Computed values

amorphous gallium zinc oxide with an atomic Ga:Zn ratio of 1:2, Zn atom (bonded to 4 O; 3.60 Å from the defect) at an O vacancy with one H 2.4 Å away (charge -1; as H on metal; the missing O was bonded to 1 Ga and 3 Zn; the metals nearest to the vacant site are Zn at 1.6 Å, Ga at 1.8 Å, Zn at 2.0 Å, Zn at 2.5 Å and Zn at 3.5 Å) / LAK on r2SCAN geometries (remark: such values missed their lab check; a learned potential made the glass; metals trap two of the electrons, and in HSE06 such forms are almost never as stable as charge +1) / quadrupole coupling C_Q of ⁶⁷Zn: 47.4 MHz